Simulation summary

Q: What does r²SCAN on HSE06 geometries give for a Sb_Si-Au_Si pair in diamond cubic elemental silicon in Fd-3m, no. 227 (charge -1, spin 1/2, about Cs symmetry, nucleus: Au with 3 Si at 2.35 to 2.37 Å and 1 Sb at 2.64 Å, part of the defect and with the most spin) (remark: transition-metal guests' couplings missed their lab check; the orbital term is left out, and may be large)?
A: The A_iso(¹⁹⁷Au) is -42.9 MHz and the axial hyperfine constant b of the ¹⁹⁷Au nucleus (where A∥ = a + 2b) is 19.4 MHz.